PBE+U gives Sr3Ir2MnO9 (space group P63mc) a lattice parameter along the a axis of 5.699 Å and a cell parameter along the c axis of 14.13 Å.
PBEsol gives O3 Ta1 Tl1 (space group Pbcm, no. 57) a heat of formation of -2.1 eV atom⁻¹.